Computed values

Compound, Symmetry, Theory, Remark, Energy of formation [eV/atom]
trigonal ordered Ga0.75Al0.25P0.5As0.5, P3m1, r²SCAN+rVV10, doubtful: it includes the strain energy of another functional's geometry, -0.51